First-principles data

Zr in P6$_{3}$/mmc, Si_Zr at an edge ⟨a⟩ dislocation with a prismatic glide plane, Burgers vector 1/3⟨11-20⟩, line along [0001], glide plane (1-100), one defect per 10.2 Å of line by PBEsol → nearest-neighbor distance of Si at the dislocation core 2.74 Å, Löwdin charge on Si at the dislocation core -0.41 e, core-centre distance of the minimum-energy site 1.8 Å, excess Voronoi volume of its most stable site in the clean dislocation core -4.2 %